InS, sheet by vdW-DF-C09 → IP 6.52 eV